First-principles data

formula, space group, functional, result
C6H5AsN2S2, P-1, r2SCAN+rVV10, Pugh's ductility index (B/G) 2.63; longitudinal elastic wave velocity (vl) 2.97 km s⁻¹; sound velocity vT (shear mode) 1.49 km s⁻¹; Debye-averaged speed of sound 1.68 km s⁻¹; θ_Debye 215 K; lower limit of lattice thermal conductivity 0.62 W m-1 K-1
Y4Mg3, P6/mmm, DFT-r2SCAN, absorption cross section per unit volume of a small sphere in water from 400 to 700 nm 33 μm²/μm³; absorption cross section per unit volume of a small sphere in water from 700 to 1350 nm 6.8 μm²/μm³
Ba2Cu4SnGe3, P-4m2, DFT-r2SCAN, optical reflectivity R at 450 nm 35 %; optical reflectivity R at 550 nm 43 %; optical reflectivity R at 633 nm 53 %; optical reflectivity R at 650 nm 54 %
AgAu2Zn4, R-3m, DFT-r2SCAN, atomic volume 17 A^3/atom
Sr2InAl, P4/mmm, DFT-r2SCAN, absorption cross section per unit volume of a small sphere in water from 400 to 700 nm 26 μm²/μm³; absorption cross section per unit volume of a small sphere in water from 700 to 1350 nm 7.3 μm²/μm³
EuBN2, R-3c, DFT-r2SCAN, elastic stiffness C11 306 GPa; elastic stiffness C12 150 GPa; elastic stiffness C13 64.9 GPa; elastic stiffness C33 146 GPa; elastic stiffness C44 41.8 GPa; elastic stiffness C14 -17.2 GPa
WIr2Pt4, C2/m, DFT-r2SCAN, absorption cross section per unit volume of a small sphere in water from 400 to 700 nm 8.1 μm²/μm³; absorption cross section per unit volume of a small sphere in water from 700 to 1350 nm 2.7 μm²/μm³
CsHgZnF6, Imma, DFT-r2SCAN, magnitude of ms(Hg) with SOC 0.22 Bohr magnetons; total spin moment (SOC included) 0.89 μB per formula unit
C12H2F8N2, P21/c, r2SCAN+rVV10, E_form -0.5 eV/atom
P2-NaCoO2, -, r2SCAN+U, mean Bader basin volume V_Bader of Na 7.5 Å^3; mean Bader basin volume V_Bader of Co 7.4 Å^3; mean Bader basin volume V_Bader of O 11.3 Å^3
YScRu, P-62m, DFT-r2SCAN, imaginary dielectric function ε2 (interband only) at 0.5 eV 82; imaginary dielectric function ε2 (interband only) at 0.75 eV 52; imaginary dielectric function ε2 (interband only) at 1 eV 51; imaginary dielectric function ε2 (interband only) at 1.25 eV 29; imaginary dielectric function ε2 (interband only) at 1.5 eV 26; imaginary dielectric function ε2 (interband only) at 2 eV 26
C6H8BrNO, P21/c, r2SCAN+rVV10, N quadrupolar coupling constant CQ (absolute value) 1.19 MHz; highest nuclear quadrupole resonance frequency of nitrogen 0.953 MHz; Vzz(Br) 6.04 ×10²¹ V/m²; asymmetry parameter of the electric field gradient at Br 0.59; Br quadrupolar coupling constant CQ (absolute value) 45.1 MHz; highest nuclear quadrupole resonance frequency of bromine 23.8 MHz